{"formula": "B on Si's site with added H near the interface of Si3N4 on Si(001)", "case": "0.7 Å into the Si from interface 1", "xc": "HSE06", "remark": "one site in one model", "net spin polarization N↑ − N↓ in charge state -2 [Bohr magnetons]": 0.00}
{"formula": "Ti3SiC2 (titanium silicon carbide)", "sg": "P6_3/mmc, No. 194", "case": "O trapped at a vacancy of Ti, lowest of the inequivalent Ti sites, O coordinated by 3 Ti, one Si atom relocated from its own site to an Ti site, vacancy formation included, O from O2 gas, removed Ti referenced to the pure element", "xc": "r2SCAN", "remark": "not checked against measurements", "energy of solution ΔE_sol (ZPE not included) [eV]": 0.80, "E_sol (with ZPE) [eV]": 0.83}